Computed values

non-crystalline InGaZnO4, In atom (neighbours O at 2.13, 2.13, 2.14 and 2.16 Å; H at 1.78 Å; nearest metal Zn at 2.99 Å; 1.78 Å from the defect) at an O vacancy holding two H (charge 0; as two H on metals; the missing O was bonded to 1 In, 1 Ga and 1 Zn; nearest metals Ga at 1.9 Å, Zn at 2.3 Å, In at 2.5 Å, Ga at 2.8 Å and Ga at 3.1 Å) by LAK on r²SCAN geometries (remark: such values missed their lab check, which had only other elements; a learned potential made the glass; includes a lasting rearrangement of the glass) → ¹¹⁵In NQCC (C_Q) 269 MHz, asymmetry parameter η of the electric field gradient tensor 0.71